With r²SCAN, we obtain for Ag2Ru2O7 (Fd-3m) a unscreened plasma energy of free electrons of 1.81 eV, a plasmonic quality −ε1/ε2 at 633 nm of 0.08, a sunlight absorbed by an opaque piece of 52 %, a daylight through a 10 nm film of 42 % and a mean interband ε2 from 800 to 2500 nm of 25.
Calculations on CuAgZnGa (F-43m) with r²SCAN yield a unscreened plasma energy of free electrons of 8.29 eV, a lowest plasmon of 13.02 eV, a plasmonic quality −ε1/ε2 at 633 nm of 0.52, a sunlight absorbed by an opaque piece of 26 %, a daylight through a 10 nm film of 16 % and a mean interband ε2 from 800 to 2500 nm of 15.
With r²SCAN, we obtain for Hf4AlP (I422) a unscreened plasma energy of free electrons of 2.87 eV, a least unscreened plasma energy over polarisations of 2.54 eV, a lowest plasmon of 18.61 eV, a sunlight absorbed by an opaque piece of 47 %, a daylight through a 10 nm film of 25 % and a width of hyperbolic range of 0.00 eV.
Calculations on Hf2Ir (Fd-3m) with r²SCAN yield a unscreened plasma energy of free electrons of 1.91 eV, a lowest plasmon of 15.68 eV, a sunlight absorbed by an opaque piece of 45 %, a daylight through a 10 nm film of 24 % and a mean interband ε2 from 800 to 2500 nm of 35.